Calculated properties

Within HSE06@PBE, ordered Hf₀.₇₅Zr₀.₂₅O₂ [#38] is found to have a calculated band gap of 6.38 eV.